CS₂ (#136), at 2 GPa by HSE06+D3 => theoretical E_g (direct) 3.510 eV
Cu₂CdSiSe₂Te₂ (#42), -2.25% biaxial strain in the (100) plane by r²SCAN50 => theoretical E_g (direct) 3.502 eV